First-principles data

r²SCAN+rVV10 predicts that a t-ZrO2 (112) slab in vacuum (P42/nmc, 6 cation layers) (indexed on a 3.6 × 3.6 × 5.2 Å cell, bare, held to its symmetry) (remark: not checked against measurements; keeps its phase only while its symmetry is held) has an effective coordination number in cation layer 1 (counted from the surface, mean of both faces) of 5.0, an effective coordination number in cation layer 2 (counted from the surface, mean of both faces) of 7.0 and an effective coordination number in cation layer 3 (counted from the surface, mean of both faces) of 7.0.

r²SCAN+rVV10 predicts that a substrate-free Hf0.5Zr0.5O2 film with a thickness of 6 cation layers, cut parallel to the (001) plane of the polar Pca21 crystal (polar axis c, Hf and Zr in alternate planes, with 1 NH3 taken up on each face per 26 Å² cell, faces named by its polarization as cut) (remark: not checked against measurements; the film left that phase as it relaxed, and what it became depends on the search) has an effective coordination number in cation layer 1 (counted from the polarization's positive face) of 6.0, an effective coordination number in cation layer 2 (counted from the polarization's positive face) of 6.7, an effective coordination number in cation layer 3 (counted from the polarization's positive face) of 6.8, an effective coordination number in cation layer 4 (counted from the polarization's positive face) of 6.8, an effective coordination number in cation layer 5 (counted from the polarization's positive face) of 6.7 and an effective coordination number in cation layer 6 (counted from the polarization's positive face) of 5.8.

r²SCAN+rVV10 predicts that an antipolar Pbca HfO2 (211) slab in vacuum (5 cation layers) (indexed on a 10.0 × 5.2 × 5.0 Å cell, at +1.5% biaxial strain, bare) (remark: not checked against measurements) has an effective coordination number in cation layer 1 (counted from the surface, mean of both faces) of 5.6, an effective coordination number in cation layer 2 (counted from the surface, mean of both faces) of 6.8 and an effective coordination number in cation layer 3 (counted from the surface, mean of both faces) of 6.8.

r²SCAN+rVV10 predicts that a free-standing (100) film of 2 cation layers cut from brookite (Pbca) TiO2 (indexed on a 9.2 × 5.4 × 5.1 Å cell, bare) (remark: not checked against measurements; the film left that phase as it relaxed, and what it became depends on the search) has an effective coordination number in cation layer 1 (counted from the surface, mean of both faces) of 4.3.

r²SCAN+rVV10 gives a wurtzite AlN (0001) slab model (space group P63mc, 6 cation layers, no substrate) (2×2 cell, with 4 × (Cl⁻ added on the positive face and H⁺ added on the negative face) per 33 Å² cell) (remark: not checked against measurements) an effective coordination number in cation layer 1 (counted from the polarization's positive face) of 5.6, an effective coordination number in cation layer 2 (counted from the polarization's positive face) of 4.0, an effective coordination number in cation layer 3 (counted from the polarization's positive face) of 4.0, an effective coordination number in cation layer 4 (counted from the polarization's positive face) of 4.0, an effective coordination number in cation layer 5 (counted from the polarization's positive face) of 4.0 and an effective coordination number in cation layer 6 (counted from the polarization's positive face) of 4.0.

r²SCAN+rVV10 predicts that a free-standing θ-Al2O3(001) slab (C2/m) with 7 cation layers (indexed on a 11.8 × 2.9 × 5.6 Å cell, bare) (remark: not checked against measurements) has an effective coordination number in cation layer 1 (counted from the face with the higher vacuum level) of 4.0, an effective coordination number in cation layer 2 (counted from the face with the higher vacuum level) of 4.9, an effective coordination number in cation layer 3 (counted from the face with the higher vacuum level) of 4.9, an effective coordination number in cation layer 4 (counted from the face with the higher vacuum level) of 4.9, an effective coordination number in cation layer 5 (counted from the face with the higher vacuum level) of 4.9 and an effective coordination number in cation layer 6 (counted from the face with the higher vacuum level) of 4.8.

r²SCAN+rVV10 predicts that a free-standing (110) film of 7 cation layers cut from rock salt (Fm-3m) ZnO (bare) (remark: not checked against measurements; it may have no barrier to the lower form; only metastable) has an effective coordination number in cation layer 1 (counted from the surface, mean of both faces) of 3.9, an effective coordination number in cation layer 2 (counted from the surface, mean of both faces) of 5.8, an effective coordination number in cation layer 3 (counted from the surface, mean of both faces) of 6.0 and an effective coordination number in cation layer 4 (counted from the surface, mean of both faces) of 6.0.